First-principles data

Within r²SCAN shifted to the HSE06 gap, LiYHf2N4 in Cmcm is found to have a long-wavelength refractive index of 2.81, a high-frequency dielectric constant of 7.90, an index of refraction n for 589 nm light of 3.16, a birefringence Δn at long wavelengths of 0.246, a double refraction for 589 nm light of 0.567 and a direct-transition absorption onset at α = 1 × 10⁴ cm⁻¹ of 1.90 eV.